BHS (#82) was studied in r2SCAN meta-GGA, where its magnetic moment equals 0.00 Bohr magnetons per atom.

Within r2SCAN+D4, GaTeBr (#62) is found to have a magnetic moment of 0.00 Bohr magnetons per atom.

Pt5Bi4Te2 (P-3m1) was studied in r2SCAN+rVV10, where its magnetic moment equals 0.00 Bohr magnetons per atom.

IrLaGe$_2$ (#63) was studied in r2SCAN meta-GGA, where its magnetic moment equals 0.00 Bohr magnetons per atom.

Within r2SCAN meta-GGA, KLaTaMoO6 (C2/c) is found to have a magnetic moment of 0.00 Bohr magnetons per atom.

CsCdI3 (Cmmm) was studied in HSE06 hybrid DFT, where its magnetic moment equals 0.00 Bohr magnetons per atom.

Pd6PtHg2Tl (Cmmm) was studied in r2SCAN meta-GGA, where its magnetic moment equals 0.00 Bohr magnetons per atom.

LuRbCs$_2$Cl$_6$ (#225) was studied in r2SCAN0, where its magnetic moment equals 0.00 Bohr magnetons per atom.

CrCoNd$_2$O$_6$ (#14) was studied in r2SCAN meta-GGA (remark: 4f moments left out), where its magnetic moment equals 0.30 Bohr magnetons per atom.

CoMg$_2$H$_6$ (#225) was studied in r2SCAN meta-GGA, where its magnetic moment equals 0.07 Bohr magnetons per atom.

LiLuMo2O8 (P2) was studied in r2SCAN meta-GGA, where its magnetic moment equals 0.00 Bohr magnetons per atom.

Within r2SCAN meta-GGA, PtHfSi (#11) is found to have a magnetic moment of 0.00 Bohr magnetons per atom.

Within r2SCAN meta-GGA, V$_5$SiSb$_2$ (#140) is found to have a magnetic moment of 0.00 Bohr magnetons per atom.

Within DFT (PBE), pyrite-type IrSe$_2$ is found to have a magnetic moment of 0.00 Bohr magnetons per atom.

Within r2SCAN+U+rVV10, Sn$_2$FeF$_7$ (#63) is found to have a magnetic moment of 0.00 Bohr magnetons per atom.

ZnNiSc (#63) was studied in r2SCAN meta-GGA, where its magnetic moment equals 0.00 Bohr magnetons per atom.